Calculated properties

## ordered Hf0.5Ti1.5Zn [#99]
r²SCAN results
electronic DOS in a window of about ±0.2 eV centered on the Fermi energy: 0.844 states/eV per atom
intraband plasma frequency ωp (isotropic average): 3.733 eV
ωp (basal plane): 4.053 eV
intraband plasma frequency ωp (E ∥ c): 2.992 eV
bulk resistivity × MFP, directional mean: 11.84 10⁻¹⁶ Ω m²
product of resistivity and electron mean free path in the ab plane: 10.13 10⁻¹⁶ Ω m²

## Ru3Ni [#187]
HSE06 results
electronic DOS in a window of about ±0.2 eV centered on the Fermi energy: 0.641 states/eV per atom
Fermi-surface average of vF: 6.010 10⁵ m/s